DFT results

Compound  Case  Theory  Remark  Result
hydroxylated hexagonal La2O3(0001), with 10.0 OH per nm²  reaction MoF6 → MoF5* + F*, 1.20 nm² cell  optB88-vdW//r²SCAN+rVV10  r2SCAN+rVV10 missed its lab check on barriers; includes a surface proton's move; other bonds change too; the slab has a lower form; the surface has many forms, and lower ones may exist  activation energy from the adsorbed state 0.75 eV
methylated amorphous SiO2 (a model of SiOCH), with 2.8 Si-CH3 and 1.4 OH per nm²  reaction O-H* + AlHMe2 → O-AlMe2* + H2 (AlHMe2 = hydridodimethylaluminium) at a full inhibitor layer of (dimethylamino)trimethylsilane (bound by SiMe3(NMe2) + H* → SiC3H9* + C2H7N; 0.7 per nm²), 1.45 nm² cell  optB88-vdW//r²SCAN+rVV10  not checked against measurements; one patch of a glass that a learned potential made; the slab may have a lower form  ΔE_TS (vs. separated reactants) 0.32 eV; activation energy from the adsorbed state 1.24 eV; ΔE_TS, inhibited minus uninhibited surface, each at its best site 1.10 eV; adsorbed-product state energy with respect to the isolated reactants -1.28 eV; ΔE_rxn (separated reactants → separated products) -1.12 eV
amorphous HfO2 surface bearing 6.7 OH groups per nm²  reaction MoOCl4 → MoOCl3* + Cl*, simulation cell cross-section 1.19 nm²  optB88-vdW//r²SCAN+rVV10  r2SCAN+rVV10 missed its lab check on barriers; a lower path may exist; a proton moves first, over the path's highest saddle; includes a rearrangement of the surface; one patch of a glass that a learned potential made; other bonds change too  activation energy from the adsorbed state 0.39 eV
TiN(111):NH (one NH in each N site of the next layer to grow)  reaction N-H* + Hf(OtBu)4 → N-Hf(OtBu)3* + tBuOH (Hf(OtBu)4 = tetrakis(tert-butoxo)hafnium), simulation cell cross-section 1.47 nm²  rev-vdW-DF2//r²SCAN+rVV10  not checked against measurements  ΔE_rxn (separated reactants → separated products) -0.37 eV
clean (110) surface of RuO2  reaction Hf(NMe2)4 → C8H23HfN4* + H* (by C-H scission; Hf(NMe2)4 = tetrakis(dimethylamido)hafnium), at a gas pressure of 10 Pa, in a 1.18 nm² simulation cell  transition-state theory on rev-vdW-DF2//r²SCAN+rVV10  this method missed its lab check on sticking probabilities; its electronic state is in doubt; r2SCAN+rVV10's magnetism here may be an artefact; the product can fall back, so it assumes a further step that takes 1 s; with estimated vibrations  log₁₀ of the net reaction rate per surface site (s⁻¹) at 150 °C, side reactions ignored 2.9; log₁₀ of the net reaction rate per surface site (s⁻¹) at 250 °C, side reactions ignored 2.3; log₁₀ of the net reaction rate per surface site (s⁻¹) at 350 °C, side reactions ignored 1.9; log₁₀ of the net reaction rate per surface site (s⁻¹) at 450 °C, side reactions ignored 1.6
clean Cu(111) surface  reaction AlEt3 → C6H14Al* + H* (by C-H scission; AlEt3 = triethylaluminium) at a full inhibitor layer of aniline (bound by aniline → C6H6N* + ½ H2; 5.4 per nm²), less one molecule per cell,, at a gas pressure of 10 Pa, in a 1.48 nm² simulation cell  transition-state theory on r²SCAN+rVV10  not checked against measurements; assumes that the H is carried off; with estimated vibrations  log₁₀ of the net reaction rate per surface site (s⁻¹) at 150 °C, side reactions ignored -4.6; log₁₀ of the net reaction rate per surface site (s⁻¹) at 250 °C, side reactions ignored -3.9; log₁₀ of the net reaction rate per surface site (s⁻¹) at 350 °C, side reactions ignored -3.4
H-passivated Ge(100)-2×1 with each dimer atom bonded to one H  SiCl4 adsorbed, simulation cell cross-section 1.28 nm²  r²SCAN+rVV10  -  change in the cell's dipole moment on adsorption (positive if its positive end points outward) 0.02 e Å; shift in the adsorption energy due to zero-point vibrations 0.01 eV; ΔS_ads^harm at 250 °C, 1 bar -146 J/(mol K)
clean Ru(10-10) surface  MoO2Cl2 adsorbed on a full inhibitor layer of (dimethylamino)trimethylsilane (bound by SiMe3(NMe2) → SiC5H14N* + ½ H2; 2.2 per nm²), at a gas pressure of 10 Pa, in a 0.92 nm² simulation cell  transition-state theory on r²SCAN+rVV10  not checked against measurements; r2SCAN+rVV10's magnetism here may be an artefact; with estimated vibrations  log10(equilibrium coverage) of the molecularly adsorbed species at 400 °C, as a fraction of sites and with reactions neglected 0.0
wurtzite CoO(0001) with 5.7 bridging OH per nm² (a model of cobalt's native oxide)  reaction Ru(tmm)(CO)3 → Ru(tmm)(CO)2* + CO (Ru(tmm)(CO)3 = tricarbonyl(trimethylenemethane)ruthenium) at a full inhibitor layer of butanethiol (bound by BuSH + OH* → C4H9S* + H2O; 5.7 per nm²), less one molecule per cell,, 1.40 nm² cell  optB88-vdW//r²SCAN+rVV10  not checked against measurements; a higher saddle may lie on the way; this method nearly closes the oxide's gap  ΔE_TS (vs. separated reactants) 2.67 eV; activation energy from the adsorbed state 3.33 eV; ΔE_TS, inhibited minus uninhibited surface, each at its best site 2.04 eV
hydroxylated rutile SnO2(110), with 4.7 terminal OH and 4.7 bridging OH per nm²  HfCl4 adsorbed on a full inhibitor layer of (dimethylamino)trimethylsilane (bound by SiMe3(NMe2) + H* → SiC3H9* + C2H7N; 2.3 per nm²), 1.29 nm² cell, gas at 10 Pa  transition-state theory on HSE06-D3(BJ)//r²SCAN+rVV10  not checked against measurements; sensitive to the slab's thickness; with estimated vibrations  log10(equilibrium coverage) of the molecularly adsorbed species at 250 °C, as a fraction of sites and with reactions neglected -9.4
AlN(0001), with NH2 on three in four of the top Al atoms and NH3 on the rest, carrying the product of N-H* + MoO2(acac)2 → N-MoO(OH)(acac)2*  H2 adsorbed, at a gas pressure of 10 Pa, in a 1.00 nm² simulation cell  transition-state theory on rev-vdW-DF2//r²SCAN+rVV10  not checked against measurements; the polar slab has an unscreened field; the precursor's own reaction is doubtful; the reference surface relaxed to a lower form  log10(equilibrium coverage) of the molecularly adsorbed species at 250 °C, as a fraction of sites and with reactions neglected -7.7
bare Co(0001)  reaction CoCp(CO)2 → C7H4CoO2* + H* (by C-H scission; CoCp(CO)2 = dicarbonyl(cyclopentadienyl)cobalt), 0.84 nm² cell  RPBE//r²SCAN+rVV10  r2SCAN+rVV10 missed its lab check on barriers  activation energy from the adsorbed state 1.08 eV; ΔE_TS (vs. separated reactants) 0.52 eV
clean Pt(111) surface  reaction Ru(tmm)(CO)3 → C7H5O3Ru* + H* (by C-H scission; Ru(tmm)(CO)3 = tricarbonyl(trimethylenemethane)ruthenium) at a full inhibitor layer of pyridine (bound by pyridine → C5H4N* + ½ H2; 4.2 per nm²), simulation cell cross-section 1.67 nm²  optB88-vdW//r²SCAN+rVV10  not checked against measurements; the inhibitors move aside, over an unknown barrier  ΔE_TS (vs. separated reactants) 1.46 eV; activation energy from the adsorbed state 2.08 eV; ΔE_TS, inhibited minus uninhibited surface, each at its best site 3.67 eV; adsorbed-product state energy with respect to the isolated reactants 0.89 eV
amorphous Si3N4 with 4.3 NH2 and 4.3 NH per nm², carrying the product of N-H* + Ru(dmpd)2 → N-Ru(dmpd)* + Hdmpd  reaction Ru(dmpd)* + H2 → RuH* + Hdmpd, at a gas pressure of 10 Pa, in a 1.16 nm² simulation cell  transition-state theory on r²SCAN+rVV10  not checked against measurements; a spin crossing wasn't calculated; its edge-sharing tetrahedra may be unusually reactive; one patch of a glass that a learned potential made; the precursor's own reaction is doubtful; the saddle covers only part of the step; the slab has a lower form  Arrhenius parameter E_a for the rate constant from the adsorbed state at 250 °C 0.62 eV; log10 of the first-order pre-exponential factor for reaction of the adsorbed species in s⁻¹ at 250 °C 13.6; log k (base 10, k in s⁻¹) for the surface reaction from the adsorbed state at 250 °C 7.6; log k_b (base 10, backward reaction, s⁻¹) at 250 °C 11.4; base-10 logarithm of the per-site forward rate in s⁻¹ at 250 °C, assuming no reverse reaction -2.1
amorphous InGaZnO4 with 6.9 OH per nm²  reaction HfCp(NMe2)3 → Hf(C5H5)(NMe2)2* + NMe2* (with further changes of bonds; HfCp(NMe2)3 = (cyclopentadienyl)tris(dimethylamido)hafnium), 1.16 nm² cell, gas at 10 Pa  transition-state theory on rev-vdW-DF2//r²SCAN+rVV10  this method missed its lab check on sticking probabilities; a lower path may exist; crowded by its periodic images; one patch of a glass that a learned potential made; the slab has a lower form; with estimated vibrations  log k (base 10, k in s⁻¹) for the surface reaction from the adsorbed state at 250 °C 3.8
Si0.5Ge0.5(100)-(2×1), with one H on each dimer atom versus amorphous SiO2 with 4.1 OH per nm²  initial uptake of (tert-butyl)phosphine with no inhibitor, precursor at 10 Pa  transition-state theory on rev-vdW-DF2//r²SCAN+rVV10 (no better than guessing on published processes)  this method missed its lab check on sticking probabilities; first steps on ideal surfaces, not a film's selectivity; one patch of a glass that a learned potential made; the limits are for a further step that takes 1 s or no time; the slab has a lower form; this approach missed its lab check on selectivity; uptake on SiO2 may be too low  lower limit of the log10 uptake rate ratio (H-terminated SiGe to SiO2) at 400 °C 3.1; lower limit of the log10 uptake rate ratio (H-terminated SiGe to SiO2) at 500 °C 2.9; lower limit of the log10 uptake rate ratio (H-terminated SiGe to SiO2) at 600 °C 2.7; upper limit of log10 S at 400 °C (S = uptake rate on H-terminated SiGe divided by that on SiO2) 11.4; upper limit of log10 S at 500 °C (S = uptake rate on H-terminated SiGe divided by that on SiO2) 10.1; upper limit of log10 S at 600 °C (S = uptake rate on H-terminated SiGe divided by that on SiO2) 9.1
clean Mo(110) surface  reaction MoF6 → MoF5* + F* at a full inhibitor layer of acetic acid (bound by AcOH → C2H3O* + O* + ½ H2; 3.9 per nm²), simulation cell cross-section 1.54 nm²  optB88-vdW//r²SCAN+rVV10  not checked against measurements; other bonds change too  adsorbed-product state energy with respect to the isolated reactants -1.78 eV
amorphous Al2O3 with 7.2 OH per nm²  reaction O-[C6H12BO2]* + MoO2Cl2 → O-MoO2Cl* + [C6H12BO2]Cl at a full inhibitor layer of pinacolborane (bound by HBpin + H* → BC6H12O2* + H2; 2.7 per nm²), 1.11 nm² cell  r²SCAN+rVV10  not checked against measurements; an unconfirmed saddle; one patch of a glass that a learned potential made; the slab has a lower form  ΔE_TS (vs. separated reactants) 0.23 eV; activation energy from the adsorbed state 0.84 eV
clean W(110) surface  reaction Mo(cht)(CO)3 → Mo(cht)(CO)2* + CO* (Mo(cht)(CO)3 = tricarbonyl(cycloheptatriene)molybdenum) at a full inhibitor layer of pyridine (bound by pyridine → C5H4N* + ½ H2; 4.7 per nm²), simulation cell cross-section 1.48 nm²  r²SCAN+rVV10  the inhibitors move aside, over an unknown barrier  Bader charge on the reacting W atom in the transition state 0.31 e; Bader charge on the reacting Mo atom in the transition state 1.31 e; Bader charge on the reacting C atom in the transition state 0.70 e
amorphous WO3 surface bearing 4.1 OH groups per square nanometer, a model of the native oxide on W metal  reaction C4H10O3P* + H2O → BuPO3H2 + OH* at a full inhibitor layer of butylphosphonic acid (bound by BuPO3H2 + OH* → PC4H10O3* + H2O; 1.4 per nm²), at a gas pressure of 10 Pa, in a 1.46 nm² simulation cell  transition-state theory on optB88-vdW//r²SCAN+rVV10  r2SCAN+rVV10 missed its lab check on layers' densities and losses; one patch of a glass that a learned potential made; with estimated vibrations  E_a for desorption of the gaseous product (Arrhenius, 250 °C) 1.35 eV; log10 k in s⁻¹ for the product desorption step at 250 °C 6.4
clean Rh(111) surface  reaction Ru(tmm)(CO)3 → C7H5O3Ru* + H* (by C-H scission; Ru(tmm)(CO)3 = tricarbonyl(trimethylenemethane)ruthenium) at a full inhibitor layer of (dimethylamino)trimethylsilane (bound by SiMe3(NMe2) → SiC5H14N* + ½ H2; 2.0 per nm²), simulation cell cross-section 0.99 nm²  r²SCAN+rVV10  r2SCAN+rVV10's magnetism here may be an artefact  Bader charge on the reacting Rh atom in the transition state 0.08 e; Bader charge on the reacting C atom in the transition state -0.19 e; Bader charge on the reacting H atom in the transition state -0.01 e
bare W-terminated (0001) WC  reaction Ru(dmbd)(CO)3 → Ru(dmbd)(CO)2* + CO* (Ru(dmbd)(CO)3 = tricarbonyl(2,3-dimethylbutadiene)ruthenium), simulation cell cross-section 0.88 nm²  r²SCAN+rVV10  other bonds change too  d_TS(Ru–C) of the bond cleaved in the reaction 2.74 angstrom; lower limit of the transition-state imaginary frequency 46 cm⁻¹
bare Si-Co-Si-terminated CoSi2(111) surface  RuO4 adsorbed, simulation cell cross-section 1.10 nm²  optB88-vdW//r²SCAN+rVV10  not checked against measurements  adsorption energy for molecular (undissociated) adsorption, negative if favourable -5.12 eV
Si0.5Ge0.5(100)-(2×1) with the dangling bond of each dimer atom saturated by one H  reaction Ge-H* + MoF6 → Ge-F* + MoHF5, at a gas pressure of 10 Pa, in a 1.22 nm² simulation cell  transition-state theory on HSE06-D3(BJ)//r²SCAN+rVV10  r2SCAN+rVV10 missed its lab check on sticking probabilities; a higher saddle may lie on the way; an electron probably moves on adsorption; its electronic state is in doubt; one random arrangement of the alloy; the path was followed in a higher electronic state; with estimated vibrations  log k (base 10, k in s⁻¹) for the surface reaction from the adsorbed state at 250 °C 2.0